First-principles data

* monoclinic Lu-Ir compound Lu5Ir2 (C2/c): DFT-r2SCAN electric field gradient Vzz at Ir 17.8 ×10²¹ V/m², EFG asymmetry (Ir) 0.59, magnitude of the Ir quadrupole coupling constant 352 MHz, highest pure quadrupole resonance frequency of iridium 186 MHz
* wurtzite-derived ZnSiN2, native N interstitial: r2SCAN with HSE06 band edges number of singly occupied orbitals in the -3 charge state 0.00
* a-Ta2O5, Co in an interstitial position: DFT-HSE06 (remark: this method failed its lab check; a learned potential made the glass) SD of the (+3/+2) level above EV over sites 0.18 eV, SD of the (+2/+1) level above EV over sites 0.26 eV, SD of the (+1/0) level above EV over sites 0.11 eV
* orthorhombic CoTe2 (Pnnm): r2SCAN + spin-orbit coupling orbital magnetic moment of tellurium with spins along the a axis 0.020 μB, orbital moment μL of Te for b-axis magnetisation 0.016 μB
* orthorhombic Zr-Co-Ru compound Zr4Co3Ru (Pmmm): r2SCAN + spin-orbit coupling magnetocrystalline anisotropy constant 0.0078 MJ/m³, magnetic anisotropy energy (MAE) 0.0022 meV per magnetic atom
* monoclinic palladium gold boride (Pd4AuB) (C2/c), 197Au Mössbauer effect: DFT-r2SCAN Au Mössbauer ΔEQ 0.10 mm/s, electric field gradient Vzz at Au 0.91 ×10²¹ V/m², EFG asymmetry (Au) 0.21
* orthorhombic Y-Zr-Pt compound YZrPt (Pnma): DFT-r2SCAN electric field gradient Vzz at Pt 22.2 ×10²¹ V/m², EFG asymmetry (Pt) 0.12
* tetragonal Ca2 N1 P1 Sr1 (P4/mmm): HSE06 + spin-orbit coupling undoped a-axis Seebeck coefficient at 600 K 65 μV/K, undoped a-axis Seebeck coefficient at 900 K 50 μV/K, Seebeck coefficient Sc of the undoped material at 600 K -356 μV/K, Seebeck coefficient Sc of the undoped material at 900 K -300 μV/K
* hexagonal lanthanum iridium tin germanide (La3IrSn3Ge2) (P-62m), 193Ir Mössbauer effect: DFT-r2SCAN Ir Mössbauer ΔEQ 0.91 mm/s, electric field gradient Vzz at Ir 5.91 ×10²¹ V/m², EFG asymmetry (Ir) 0.00
* monoclinic strontium bismuth oxide (Sr4Bi2O) (P21/m): HSE06 + spin-orbit coupling Seebeck coefficient α without doping (third most conductive axis, T = 900 K) 48 μV/K
* monoclinic barium tin antimonide (Ba8Sn2Sb) (C2/m): DFT-r2SCAN density of states at the Fermi energy 0.29 per eV per atom, Sommerfeld constant without mass enhancement 7.6 mJ/(mol K²)
* film of Zr(0001) [P63/mmc] on BP(111)B [F-43m]: r2SCAN+rVV10 (remark: this method failed a lab check: work of separation) ideal work of separation 3.70 J m-2